Eliashberg theory (on r²SCAN's linear response, with PBEsol's spin-orbit correction) run on Ir2SrTa2 (I4/mmm) finished: Sommerfeld coefficient γ in r2SCAN, with any correction for spin-orbit coupling = 9.28 mJ/(mol K²), superconducting temperature by anisotropic Eliashberg theory in r2SCAN, with any correction for spin-orbit coupling = 0.0 K, electron-phonon coupling λ = 0.29, superconducting temperature by isotropic Eliashberg theory in r2SCAN, with any correction for spin-orbit coupling = 0.0 K, product of λ and the phonons' mean square energy in r2SCAN, with any correction for spin-orbit coupling = 72 meV², logarithmic mean energy of the phonons that couple = 13.5 meV
Eliashberg theory (on r²SCAN's linear response, with PBEsol's spin-orbit correction) run on Ru3Ta (Pm-3m) finished: Sommerfeld coefficient γ in r2SCAN, with any correction for spin-orbit coupling = 16.30 mJ/(mol K²), superconducting temperature by anisotropic Eliashberg theory in r2SCAN, with any correction for spin-orbit coupling = 6.8 K, electron-phonon coupling λ in r2SCAN, with any correction for spin-orbit coupling = 0.77, superconducting temperature by isotropic Eliashberg theory in r2SCAN, with any correction for spin-orbit coupling = 6.4 K, spread of the superconducting gap over the Fermi surface in r2SCAN, with any correction for spin-orbit coupling = 56 %, London penetration depth without defects in r2SCAN, with any correction for spin-orbit coupling = 34 nm
Eliashberg theory (on r²SCAN's linear response, with PBEsol's spin-orbit correction) run on Se3Sn2 (P-3m1) finished: Sommerfeld coefficient γ in r2SCAN, with any correction for spin-orbit coupling = 6.28 mJ/(mol K²), superconducting temperature by anisotropic Eliashberg theory in r2SCAN, with any correction for spin-orbit coupling = 3.1 K, electron-phonon coupling λ = 0.74, superconducting temperature by isotropic Eliashberg theory = 2.7 K, spread of the superconducting gap over the Fermi surface in r2SCAN, with any correction for spin-orbit coupling = 58 %, London penetration depth without defects in r2SCAN, with any correction for spin-orbit coupling = 103 nm
r²SCAN with the coupling to phonons run on NiPdSi2 (P2_1/m) finished: Sommerfeld coefficient γ in r2SCAN, with any correction for spin-orbit coupling = 3.75 mJ/(mol K²)
Eliashberg theory (on r²SCAN's linear response, with PBEsol's spin-orbit correction) run on Ti7TaC8 (Fm-3m) finished: Sommerfeld coefficient γ in r2SCAN, with any correction for spin-orbit coupling = 8.15 mJ/(mol K²), superconducting temperature by anisotropic Eliashberg theory in r2SCAN, with any correction for spin-orbit coupling = 0.0 K, electron-phonon coupling λ = 0.30, superconducting temperature by isotropic Eliashberg theory = 0.0 K, product of λ and the phonons' mean square energy in r2SCAN, with any correction for spin-orbit coupling = 972 meV², logarithmic mean energy of the phonons that couple in r2SCAN, with any correction for spin-orbit coupling = 46.5 meV
Eliashberg theory (on r²SCAN's linear response, with PBEsol's spin-orbit correction) run on Be2Ta3 (P4/mbm) finished: Sommerfeld coefficient γ in r2SCAN, with any correction for spin-orbit coupling = 13.26 mJ/(mol K²), superconducting temperature by anisotropic Eliashberg theory in r2SCAN, with any correction for spin-orbit coupling = 2.6 K, electron-phonon coupling λ = 0.60, superconducting temperature by isotropic Eliashberg theory = 2.5 K, spread of the superconducting gap over the Fermi surface in r2SCAN, with any correction for spin-orbit coupling = 38 %, London penetration depth without defects in r2SCAN, with any correction for spin-orbit coupling = 54 nm [experimental value: superconducting temperature 1 K (tetragonal)]
Eliashberg theory (on r²SCAN's linear response, with PBEsol's spin-orbit correction) run on Sc5Ir3 (P63/mcm) finished: Sommerfeld coefficient γ in r2SCAN, with any correction for spin-orbit coupling = 18.17 mJ/(mol K²), superconducting temperature by anisotropic Eliashberg theory in r2SCAN, with any correction for spin-orbit coupling = 0.9 K, electron-phonon coupling λ = 0.54, superconducting temperature by isotropic Eliashberg theory in r2SCAN, with any correction for spin-orbit coupling = 0.9 K, London penetration depth without defects in r2SCAN, with any correction for spin-orbit coupling = 136 nm, coherence length without defects in r2SCAN, with any correction for spin-orbit coupling = 184 nm
Eliashberg theory (on r²SCAN's linear response, with PBEsol's spin-orbit correction) run on Na4Sn (I4/m) finished: Sommerfeld coefficient γ in r2SCAN, with any correction for spin-orbit coupling = 2.43 mJ/(mol K²), superconducting temperature by anisotropic Eliashberg theory in r2SCAN, with any correction for spin-orbit coupling = 0.0 K, electron-phonon coupling λ in r2SCAN, with any correction for spin-orbit coupling = 0.12, superconducting temperature by isotropic Eliashberg theory in r2SCAN, with any correction for spin-orbit coupling = 0.0 K, product of λ and the phonons' mean square energy = 24.8 meV², logarithmic mean energy of the phonons that couple in r2SCAN, with any correction for spin-orbit coupling = 10.1 meV